{"formula": "CoSiP3", "sg": "P21, monoclinic", "xc": "r2SCAN meta-GGA", "static dielectric constant": 23.5}
{"formula": "Mo3Te2O15", "sg": "Cc", "xc": "r2SCAN meta-GGA", "static dielectric constant": 23.9}
{"formula": "WOBr3", "sg": "C2/m", "xc": "r2SCAN meta-GGA", "static dielectric constant": 67.7}
{"formula": "V2O3(SO4)2", "sg": "P21/c, monoclinic", "xc": "r2SCAN meta-GGA", "static dielectric constant": 10.0}
{"formula": "Mg(SCN)2", "sg": "C2/m, monoclinic", "xc": "r2SCAN+rVV10", "static dielectric constant": 5.7}
{"formula": "CsPbF3", "sg": "R3c", "xc": "r2SCAN meta-GGA", "static dielectric constant": 13.5}
{"formula": "KVMoO6", "sg": "Cm, monoclinic", "xc": "r2SCAN+rVV10", "static dielectric constant": 12.0}
{"formula": "Ho4O5Cl2", "sg": "R-3m, rhombohedral", "xc": "r2SCAN+D4", "static dielectric constant": 10.7}
{"formula": "Pb2BrCl3", "sg": "P21/m", "xc": "r2SCAN+rVV10", "static dielectric constant": 37.4}
{"formula": "MgTiRhGa", "sg": "F-43m", "xc": "r2SCAN+rVV10", "static dielectric constant": 37.2}
{"formula": "NaDyTi2O6", "sg": "R3, rhombohedral", "xc": "r2SCAN meta-GGA", "static dielectric constant": 40.7}
{"formula": "ZnV2MoO9", "sg": "P4/n, tetragonal", "xc": "r2SCAN meta-GGA", "static dielectric constant": 27.7}